DFT results

Task: estimate the DFT (PBE) result for the (11-20) face of Mg5S3Se2 [R3m] (slab thickness = 8.2 Å).
Answer: nearest-neighbor distance averaged over all atoms 2.433 Å, extent of the slab's atomic coordinates along the surface normal 6.712 Å and shortest interatomic contact 2.373 Å

Task: estimate the DFT (r2SCAN) result for a neutral sodium vacancy defect in sodium aluminum iodide [Pnma] (supercell of 24 atoms).
Answer: calculated width of the largest electronic gap close to EF 4.019 eV and calculated energy gap between occupied and unoccupied states 0.000 eV